{"formula": "Ca2Ni3CuGe4", "sg": "P-4m2", "xc": "r2SCAN meta-GGA", "interband ε2 (3 eV)": 6.5, "interband ε2 (5 eV)": 7.9}
{"formula": "Mg6In2Ga", "sg": "P-62m, No. 189", "xc": "r2SCAN meta-GGA", "interband ε2 (3 eV)": 9.5, "interband ε2 (5 eV)": 1.6}
{"formula": "Sc4AuC2Bi", "sg": "P-6m2, No. 187", "xc": "r2SCAN meta-GGA", "interband ε2 (0.5 eV)": 42, "interband ε2 (0.75 eV)": 33, "interband ε2 (1 eV)": 18, "interband ε2 (1.25 eV)": 15, "interband ε2 (1.5 eV)": 8.4, "interband ε2 (2 eV)": 14}
{"formula": "Mg2Cu2Ge", "sg": "C2/c", "xc": "r2SCAN meta-GGA", "interband ε2 (3 eV)": 17, "interband ε2 (5 eV)": 5.1}
{"formula": "Rh3Ga", "sg": "Pmmn", "xc": "r2SCAN meta-GGA", "interband ε2 (3 eV)": 19, "interband ε2 (5 eV)": 6.8}
{"formula": "Ni2PdSi2", "sg": "C2/m, No. 12", "xc": "r2SCAN meta-GGA", "interband ε2 (3 eV)": 11, "interband ε2 (5 eV)": 9.6}
{"formula": "YPt2O6", "sg": "P-31m, No. 162", "xc": "r2SCAN meta-GGA", "interband ε2 (0.5 eV)": 5.9, "interband ε2 (0.75 eV)": 6.8, "interband ε2 (1 eV)": 2.9, "interband ε2 (1.25 eV)": 0.30, "interband ε2 (1.5 eV)": 0.44, "interband ε2 (2 eV)": 0.30}
{"formula": "Zr2Mn2In", "sg": "Cmmm, No. 65", "xc": "r2SCAN meta-GGA", "interband ε2 (0.5 eV)": 50, "interband ε2 (0.75 eV)": 35, "interband ε2 (1 eV)": 29, "interband ε2 (1.25 eV)": 27, "interband ε2 (1.5 eV)": 28, "interband ε2 (2 eV)": 22}
{"formula": "CaThRh4", "sg": "F-43m, No. 216", "xc": "r2SCAN meta-GGA", "interband ε2 (0.5 eV)": 92, "interband ε2 (0.75 eV)": 71, "interband ε2 (1 eV)": 64, "interband ε2 (1.25 eV)": 52, "interband ε2 (1.5 eV)": 39, "interband ε2 (2 eV)": 20}
{"formula": "AcThTe6", "sg": "Amm2, No. 38", "xc": "r2SCAN+rVV10", "interband ε2 (0.5 eV)": 27, "interband ε2 (0.75 eV)": 7.6, "interband ε2 (1 eV)": 7.5, "interband ε2 (1.25 eV)": 4.2, "interband ε2 (1.5 eV)": 3.3, "interband ε2 (2 eV)": 3.4}
{"formula": "Y3TaPd12", "sg": "P4/mmm, No. 123", "xc": "r2SCAN meta-GGA", "interband ε2 (3 eV)": 25, "interband ε2 (5 eV)": 9.3}
{"formula": "Zr6RuSi2", "sg": "P-62m, No. 189", "xc": "r2SCAN meta-GGA", "interband ε2 (3 eV)": 16, "interband ε2 (5 eV)": 11}
{"formula": "Rb6Au2OF", "sg": "R-3m, No. 166", "xc": "r2SCAN+rVV10", "interband ε2 (3 eV)": 0.70, "interband ε2 (5 eV)": 4.1}
{"formula": "TaSe2", "sg": "R-3m", "xc": "r2SCAN+rVV10", "interband ε2 (3 eV)": 3.0, "interband ε2 (5 eV)": 9.9}
{"formula": "ordered MgRh2Sn0.5Ge0.5", "sg": "P4/mmm, No. 123", "xc": "r2SCAN meta-GGA", "interband ε2 (0.5 eV)": 20, "interband ε2 (0.75 eV)": 25, "interband ε2 (1 eV)": 23, "interband ε2 (1.25 eV)": 21, "interband ε2 (1.5 eV)": 18, "interband ε2 (2 eV)": 15}
{"formula": "NdIrP", "sg": "I41md", "xc": "r2SCAN meta-GGA", "interband ε2 (3 eV)": 9.4, "interband ε2 (5 eV)": 9.2}